Simulation summary

tetragonal PtCuAl₄ (001) (P4/mmm, tetragonal) was studied in DFT-r2SCAN, where its surface formation energy equals 1.65 J/m².
The (100) surface of YTi5N4 (C2/m) was studied in DFT-r2SCAN, where its surface formation energy equals 1.31 J/m².
The (110) surface of Y2AuGe (Amm2) was studied in DFT-r2SCAN, where its surface formation energy equals 1.09 J/m².
Within r²SCAN+rVV10, orthorhombic BaTeS₃ (210) (Pnma, orthorhombic) is found to have a surface formation energy of 0.37 J/m².